Computed values

[PBEsol+DMFT] SrNi2B2N in I4/mmm, #139: max. long-lived d moment (PM state) = 0.051 μB, largest instantaneous d-shell magnetic moment = 1.034 μB, quasiparticle mass enhancement = 1.191
[PBEsol+DMFT] MnCdSe2 in R-3m, on the lattice of MnHgSe2: max. long-lived d moment (PM state) = 3.340 μB, largest instantaneous d-shell magnetic moment = 3.567 μB
[PBEsol+DMFT] ordered Zr0.5Ti0.5Te2 in P2/m, #10, -3% uniaxial strain along [001]: max. long-lived d moment (PM state) = 0.146 μB, largest instantaneous d-shell magnetic moment = 1.545 μB, quasiparticle mass enhancement = 1.095
[PBEsol+DMFT] Y2CoCuC in P4/mmm, #123, on the lattice of Y2CoPdC: max. long-lived d moment (PM state) = 0.136 μB, largest instantaneous d-shell magnetic moment = 1.474 μB, quasiparticle mass enhancement = 1.156
[PBEsol+DMFT] ZrNb2ReS8 in P3m1, #156: max. long-lived d moment (PM state) = 0.276 μB, largest instantaneous d-shell magnetic moment = 1.698 μB, quasiparticle mass enhancement = 1.150
[PBEsol+DMFT] NiSi in Pmmn: max. long-lived d moment (PM state) = 0.019 μB, largest instantaneous d-shell magnetic moment = 0.968 μB, quasiparticle mass enhancement = 1.114
[PBEsol+DMFT] MgMo2Si2 in P4/mbm: max. long-lived d moment (PM state) = 0.060 μB, largest instantaneous d-shell magnetic moment = 1.679 μB, quasiparticle mass enhancement = 1.090
[PBEsol+DMFT] Hf2TiN3 in Immm: max. long-lived d moment (PM state) = 0.172 μB, largest instantaneous d-shell magnetic moment = 1.468 μB, quasiparticle mass enhancement = 1.169
[PBEsol+DMFT] W2Mo2S7Se in P3m1, #156: max. long-lived d moment (PM state) = 0.063 μB, largest instantaneous d-shell magnetic moment = 1.735 μB
[PBEsol+DMFT] CaNiAgSi2 in F222: max. long-lived d moment (PM state) = 0.088 μB, largest instantaneous d-shell magnetic moment = 0.972 μB, quasiparticle mass enhancement = 1.171
[PBEsol+DMFT] HfTa2Nb3C6 in P4/mmm, #123: max. long-lived d moment (PM state) = 0.040 μB, largest instantaneous d-shell magnetic moment = 1.656 μB, quasiparticle mass enhancement = 1.035
[PBEsol+DMFT] NiGaP in F-43m: max. long-lived d moment (PM state) = 0.033 μB, largest instantaneous d-shell magnetic moment = 0.979 μB, quasiparticle mass enhancement = 1.112
[PBEsol+DMFT] Fe2Ta2TeSe5 in Pm, #6 (remark: not the ground state): max. long-lived d moment (PM state) = 2.538 μB, largest instantaneous d-shell magnetic moment = 2.743 μB
[PBEsol+DMFT] Mn3FeNi2Al6 in Cmmm, #65: max. long-lived d moment (PM state) = 2.233 μB, largest instantaneous d-shell magnetic moment = 2.727 μB
[PBEsol+DMFT] CoIn2SnBi in P3m1: max. long-lived d moment (PM state) = 0.248 μB, largest instantaneous d-shell magnetic moment = 1.385 μB, quasiparticle mass enhancement = 1.302
[PBEsol+DMFT] PbRuTeO6 in P312, #149, at 2.5 GPa: max. long-lived d moment (PM state) = 1.673 μB, largest instantaneous d-shell magnetic moment = 2.043 μB